Calculated properties

crystal	space group	system	functional	remark	mean atomic volume [Å³/atom]
tetragonal MgAgCsTe2	I-4m2	-	PBEsol	-	32.2
GaAl2NAs2	Cm	-	PET-MAD-S 1.6 (machine-learned potential)	-	18.7
Mg2Pb4S5Se	Pmm2	-	MACE-MPA-0 (machine-learned potential)	-	24.7
trigonal AlGaScN3	P3m1	uniaxially strained by +0.5% along [1-100]	PET-OMat-S (machine-learned potential)	-	9.9
Ge2Nb4GaSiSb4	I-42m	-	PET-OMat-S (machine-learned potential)	-	19.2
tetragonal Fe3N2	I4/mmm	uniaxially strained by +1.5% along [100]	r²SCAN	not the ground state; doubtful: the cells may be in different spin or electronic states, so their differences needn't come from the stated change	9.9
orthorhombic Pd3S	Cmcm	-	r²SCAN	-	15.8
orthorhombic cobalt phosphosulfide	Pmn21	-	PET-OMat-S (machine-learned potential)	-	13.6